## tetragonal Fe₃Ni₂Pt (No. 123), (110) surface, d_slab = 3.6 Å
LDA results
average DOS within approximately ±0.2 eV of the Fermi level: 1.159 states/eV per atom
maximum site-projected spin moment: 3.108 μ_B

## TiPt3 (I4/mmm), (100) surface, 7.8 Å film
HISS results
average DOS within approximately ±0.2 eV of the Fermi level: 0.430 states/eV per atom